With PBEsol on HSE06 geometries, we obtain for Nb on Zr's site next to Sc on Zr's site in monoclinic ZrO2 in P21/c (charge +1, spin 1/2, about C1 symmetry, nucleus: Zr with 7 O at 2.06 to 2.26 Å, 2.26 Å from the atom with the most spin) (remark: a lower, rearranged state exists; the isotropic part lacks core polarization) an anisotropic component (A∥ − A_iso)/2 of the ⁹¹Zr hyperfine tensor of 0.24 MHz. Calculations on the reaction Mo(PhEt)2* → Mo(PhEt)* + PhEt* on Mo(321) precovered with 7.8 H per nm² (1.67 nm² cell, PhEt: ethylbenzene) with RPBE//rev-vdW-DF2 (remark: any barrier to entering the layer is left out; DFT didn't follow the whole path) yield an ETS relative to the gas-phase reactant of -1.29 eV. With r²SCAN+rVV10, we obtain for the band of the antisymmetric C-H stretch of CH3 bonded to N (the highest in wavenumber of 3 such; 2 modes per cell) at the reacting site after the step Ta(NMe2)5 → Ta(NMe2)4* + NMe2* on clean (0001) surface of ruthenium (simulation cell of 1.0 nm²) (remark: the product may have lower forms) a ⟨d⟩ of the stretching bonds of 1.090 Å and a k∥ (Cartesian, interatomic, along the bond) of 30.1 eV/Å². Calculations on defect complex of an oxygen vacancy and an added nitrogen atom near the a-Al2O3/a-InGaZn4O7 heterointerface (a-InGaZn4O7 side of interface 1, d = 6.4 Å) with DFT-r2SCAN (remark: one site in one model; a metastable level in HSE06; the glass itself may hold the carrier; the passivant doesn't stay bonded at the defect; a nearby site is lower; a lower state of another sort isn't counted; includes a wider rearrangement of the stack; the same calculation in HSE06 missed its lab check) yield a +5/+4 CTL referenced to the VBM of amorphous InGaZn4O7 of 0.56 eV. Calculations on the reaction SiCl2I* → SiCl2* + I* on Si-terminated Mo5Si3(110) with r²SCAN+rVV10//rev-vdW-DF2 (remark: the same calculation in rev-vdW-DF2 missed its lab check; the saddle is mainly another motion than the bond's breaking; the top lies below the separated reactants or products) yield an energy barrier for the surface reaction from the adsorbed initial state of -0.01 eV. With HISS, we obtain for the Mg-C pair (Mg_{Si}–C_{i}) in 4H-SiC in P63mc, No. 186 (Si site with quasi-cubic stacking, spin magnetic moments of 1 μB in the +1 charge state and 0 μB in the 0 charge state, with the 0 state in a metastable atomic configuration) (remark: it has rearranged away from the named sites; such barriers missed their lab check, and real ones can be far lower) a classical electron capture barrier at charge +1 from the configuration coordinate diagram of 2.12 eV, a Marcus-theory energy barrier to electron capture, initial charge +1 of 0.64 eV, a hole capture barrier Eb (classical, CCD, initial charge state q = 0) of 0.15 eV and a non-radiative hole-capture barrier by Marcus theory, starting from charge state 0 of 0.17 eV. With DFT-r2SCAN, we obtain for a Ga atom (bonded to 4 O at 1.82 to 1.85 Å) (the lower in coupling of 2 such) in amorphous InGaZnO_x (In/Ga/Zn molar ratio 1/2/1) (pristine structure from quench run 6) (remark: such values missed their lab check; a learned potential made the glass) a ⁷¹Ga quadrupole coupling C_Q (eQV_zz/h) of 11.0 MHz and a ηQ of 0.45. Calculations on the V_Ti–Cl complex in tetragonal AlTi in P4/mmm, No. 123 (4 Ti and 4 Al neighbouring Cl, after migration of one Al from its own sublattice to that of Ti) with DFT-r2SCAN (remark: run without spin, though r2SCAN would give the crystal moments) yield a closest Cl-Ti contact of 2.43 Å, a closest Cl-Al contact of 2.99 Å and a d(Cl–V_Al) with the vacancy at the nearest ideal Al site of 0.78 Å. Calculations on dissolved Li in TiSi2 in Cmcm (rich limits set by the pure elements or spontaneous vacancies, ignoring other compounds) with RPBE on r²SCAN geometries (remark: the same calculation in r2SCAN missed its lab check) yield an activation energy for Si-vacancy-mediated diffusion at equilibrium under Ti-rich conditions, referenced to the most stable site of 0.90 eV and an activation energy for Si-vacancy-mediated diffusion at equilibrium under Si-rich conditions, referenced to the most stable site of 1.59 eV. With r²SCAN on HSE06 geometries, we obtain for a Be-for-Al substitution (Be_{Al}) in wurtzite AlN (charge 0, spin 1/2, about C3v symmetry, nucleus: Al with 4 N at 1.88 to 1.91 Å, 3.75 Å from the atom with the most spin, mean of 6 alike) (remark: the isotropic part lacks core polarization) an a_iso(²⁷Al) of -1.19 MHz and an axial part b of the aluminum-27 hyperfine interaction (A∥ = A_iso + 2b) of 0.34 MHz. With DFT-r2SCAN, we obtain for a Ga atom (bonded to 4 O; 3.37 Å from the defect) at interstitial H (charge +1; as a hydroxyl; nearest metals Zn at 2.4 Å, Zn at 2.4 Å, Zn at 2.6 Å, Ga at 2.7 Å and Zn at 2.7 Å) in amorphous ternary oxide containing gallium and zinc in a mole ratio of 1 to 1 (remark: such values missed their lab check; a learned potential made the glass; includes a lasting rearrangement of the glass) a ⁷¹Ga quadrupole coupling C_Q (eQV_zz/h) of -5.4 MHz and a ηQ of 0.56. With DFT-HSE06, we obtain for a Ru-for-Zr substitution (Ru_{Zr}) in orthorhombic perovskite ZrPbO3 in Pbam, No. 55 a no-phonon line energy for hole trapping by the defect in charge state -1 of 2.12 eV, a lattice reorganization energy λ (h⁺ capture, initial q = -1) of 0.83 eV, a mean phonon energy Eph for capture of a hole by the -1 charge state of 70 meV, a lower bound on the HR factor for hole capture at charge -1 of 11.8, a classical hole capture barrier (q = -1) of 0.49 eV and a peak photon energy emitted if hole capture by the -1 charge state is radiative of 1.28 eV. With RPBE on r²SCAN geometries, we obtain for an Nb atom dissolved interstitially in amorphous Hf41Si11N48 (initially placed in the largest voids and relaxed, averaged over sites) (remark: the same calculation in r2SCAN missed its lab check; a learned potential made the glass; single hops understate the barrier to diffusion) a minimum single-hop barrier of 1.27 eV and a solution energy at the transition state of the lowest-barrier hop (bulk Nb reference) of 2.26 eV. With rev-vdW-DF2, we obtain for the reaction Hf(N(CH3)2)3(NH)* → Hf(N(CH3)2)2(NH)* + N(CH3)2* on Hf/N-terminated HfN(100) (remark: this method missed its lab check) an energy barrier for the surface reaction from the adsorbed initial state of 1.00 eV. With DFT-PBEsol, we obtain for the band of the Hf-N stretch of NH2 bonded to Hf (one mode per cell) at the reacting site before the step N-Hf(NH2)(NEtMe)2* + NH3 → N-Hf(NH2)2(NEtMe)* + HNEtMe (earlier: Hf(NEtMe)4 binds at N-H and loses NEtMe as HNEtMe, then NH3 replaces the grafted group's NEtMe with NH2, releasing HNEtMe) on β-Si3N4(0001) with surface densities of 6.0 nm⁻² for NH2 and 6.0 nm⁻² for NH (simulation cell of 1.5 nm²) (remark: not checked against measurements; less sure, as it couples to atoms that were held) an absolute IR intensity A per cell (E-field perpendicular to the surface) of 0.5 km/mol. With RPBE//r²SCAN+rVV10, we obtain for the removal of one surface atom as SiF2(g) on Si(111) surface, reconstructed (2×2) with adatoms and rest atoms and initially bare, after adsorbing 5.9 HF per square nanometre (cell area 1.53 nm²) (remark: not checked against measurements; a rebuilt layer, which a real surface needn't reach; an upper bound) an energy of removal at the most favourable site found, using surface ligands where any are needed of 1.59 eV. Calculations on gaseous Ge(OEt)3 (name: triethoxogermanium) with binary-encounter-Bethe (BEB) theory on G0W0 levels//ωB97X-D3(BJ) (remark: not checked against measurements) yield a peak position of the electron-impact ionization cross section of 78 eV. With binary-encounter-Bethe (BEB) theory on G0W0 levels//ωB97X-D3(BJ), we obtain for gaseous Zr(GeH3)Cl3 (name: trichloro(germyl)zirconium) (remark: not checked against measurements) a total ionisation cross section σ_ion for 10 eV electrons of 0.0682 Å², a total ionisation cross section σ_ion for 12 eV electrons of 0.458 Å², a total ionisation cross section σ_ion for 15 eV electrons of 3.25 Å², a total ionisation cross section σ_ion for 20 eV electrons of 8.30 Å², a total ionisation cross section σ_ion for 30 eV electrons of 14.5 Å² and a total ionisation cross section σ_ion for 50 eV electrons of 18.8 Å². Calculations on the F-vacancy pair (F_{O}–V_{Y}) in cubic Y2O3 (charge -1, spin 1/2, on the Y site with 6 O at a mean 2.28 Å, about C1 symmetry, nucleus: O with 4 Y at 2.26 to 2.32 Å, 2.79 Å from the atom with the most spin) with r²SCAN on HSE06 geometries (remark: this charge is never the stable one) yield a ¹⁷O quadrupole coupling constant of -1.58 MHz and a local spin population from Voronoi analysis of 0.061 electrons. Calculations on the reaction Ta(N(CH3)2)2* → Ta(N(CH3)2)* + N(CH3)2* on Al-terminated Al3Ta(110) precovered with 17.2 Al per nm² (A = 1.4 nm²) with optB88-vdW//rev-vdW-DF2 (remark: the same calculation in rev-vdW-DF2 missed its lab check on clean surfaces' barriers; the surface itself rearranges; an adsorbed state may be short-lived; a lower path, on which other bonds change too, may exist) yield an ETS − E(separately adsorbed products) of 1.09 eV. Calculations on P on Ge's site next to a vacancy of Ge in zinc-blende SiGe in F-43m (an ordered alloy, net spin 1 μB at charge 0 and 0 μB at charge -1) with HISS + one-dimensional multiphonon theory with HSE06 coupling (remark: the same atoms are lower as another defect; it has rearranged away from the named sites; a lower electronic state was found; the carrier changes its orbital on the way; one vibration describes it poorly; such values missed their lab check badly, and real capture can be far faster) yield a direct MPE electron capture cross section at room temperature (initial charge 0) of 7.7e-23 cm². With r²SCAN+rVV10, we obtain for the etch step (*Ge)2(*GeCl)GeCl + Cl2(g) → (*Ge)(*GeCl)GeCl2 + *GeCl (Cl2 breaking the Ge-Ge back bond) on germanium (100)-(2×1) with a single chlorine on each dimer atom (cell area 1.28 nm²) (remark: this method missed its lab check on barriers; a lower path may exist; its electronic state is in doubt) an activation energy from the adsorbed state of 1.16 eV, an ETS − E_separated reactants of 0.97 eV, an Ea,rev of 2.56 eV and a maximum energy climb along the reaction path, from any state to a later one of 1.16 eV. With LAK on r²SCAN geometries, we obtain for a Zn atom (bonded to 4 O and 1 H; to 4 O without the defect; 1.77 Å from the defect) at an O vacancy holding two H (charge 0; as two H on metals; the missing O was bonded to 4 Zn; nearest metals Zn at 2.0 Å, Zn at 2.1 Å, Zn at 2.4 Å, Zn at 2.8 Å and Zn at 2.9 Å) in amorphous ternary oxide containing gallium and zinc in a mole ratio of 1 to 5 (remark: such values missed their lab check; a learned potential made the glass; includes a lasting rearrangement of the glass) a ⁶⁷Zn quadrupole coupling C_Q (eQV_zz/h) of 12.2 MHz. Calculations on the reaction TaCp(CO)4(g) + 2 SiH4(g) → TaSi2(s) + 5/2 C2H4(g) + 4 CO(g) + 3/2 H2(g) with ωB97M-V with measured sublimation enthalpies and rev-vdW-DF2's formation energy of the solid (remark: this method missed its lab check) yield a 298 K reaction enthalpy of 0.25 eV. Calculations on oxygen interstitial in the subsurface region of W(100) (1.2 O atoms/nm², lowest-energy site within 2.15 Å below the surface) with rev-vdW-DF2 (remark: this method missed its lab check on pure metals) yield an absorption energy (μ_O = E(H2O) − E(H2), gas-phase references, exothermic negative) of 2.16 eV and an energy relative to the O adatom of 3.96 eV. Calculations on the band of the O-H stretch of OH bonded to Si (one mode per cell) at the reacting site before the step O-SiMe3* + MgCp2 → O-Mg(C5H5)* + Si(C5H5)Me3 (earlier: SiMe3(NMe2) binds at O-H and loses NMe2 as HNMe2) on α-cristobalite SiO2(101) with 4.9 single silanols per nm² (1.6 nm² cell) with rev-vdW-DF2 yield a ⟨d⟩ of the stretching bonds of 0.974 Å. With HSE06 (relaxed in HSE06), we obtain for a-In-Ti-O (In:Ti = 5:1) containing an H_i defect (155-atom cell, configuration 1, Fermi energy at the conduction band edge, ½H2 reference) (remark: a learned potential made the glass; not checked against measurements; includes a lasting rearrangement of the glass) a formation energy of a hydroxyl with two nearby trapped electrons at the most stable site in charge state -1 of -0.50 eV. Calculations on La–Sc co-doped polar o-phase ZrO2 (Pca2_1) with La on 3.12% and Sc on 3.12% of cation sites, compensated by vacancies on 1.56% of O sites (zero stress, one Zr30LaScO63 SQS supercell, coherent switching path through the t-phase) with DFT (LDA) (remark: not checked against measurements) yield a ferroelectric switching barrier of 31.5 meV per formula unit, an energy of the switched state referenced to the as-built state, dopants staying on the same sites of 21.4 meV per formula unit and a Ps along c (ΔP/2) of 50.3 μC cm⁻². Calculations on the Al-Fe pair (Al_{Ga}–Fe_{Ga}) in beta-Ga2O3 in C2/m, No. 12 (charge +1, spin 2, on the Ga site with 6 O at a mean 2.00 Å and the Ga site with 6 O at a mean 2.00 Å, about C1 symmetry, nucleus: O with 1 Fe at 1.86 Å and 2 Ga at 1.88 to 1.89 Å, 1.86 Å from the atom with the most spin) with DFT-HSE06 (remark: the ground state is unsure) yield a p contribution to the site's PAW-sphere spin magnetisation of 0.030 electrons. With DFT-HSE06, we obtain for interstitial H near the interface of Si2N2O on Si(001) (2.7 Å into the Si from interface 1, bonded to 1 N at charge +1, bonded to 1 Si at charge -1) (remark: one site in one model; this method missed its lab check) an isotropic HFCC (29Si) of the atom with the largest spin population, charge state 0 of -115.4 MHz. With RPBE on rescaled rev-vdW-DF2 geometries, we obtain for I substituting for one Ti atom at a depth of 3.1 Å in Si/Ti-terminated TiSi(210) (axes b < c < a, I relaxes off the site) (remark: the same calculation in rev-vdW-DF2 missed its lab check on pure metals; metastable, as a structure with a displaced host atom lies lower) a substitutional formation energy E_f (μ_I from gaseous HI minus 1/2 H2, μ_Ti from bulk solid Ti) of 5.71 eV and an impurity segregation energy, E(this site) − E(same site type 5.1 Å deep) of -1.03 eV. Calculations on the fifth intermediate in the aqueous cleavage of the Ti-O bond of Ti(OSiH3)2(OH)-OSiH3 (a cluster model of a silicate of Ti) by H2O2 (keeping its O-O bond) (3 further explicit waters, etchant at 1 mol/L, a path on which the metal first binds the new group; at this point: with the bond whole and a new group other than water on the metal) with ωB97M-V/SMD//B3LYP-D4 yield a Wiberg index of the scissile Ti–O bond to the leaving group of 0.31, a partial charge on the central Ti from IAO population analysis of 1.44 e and an IAO partial charge of the leaving oxygen atom of -0.85 e.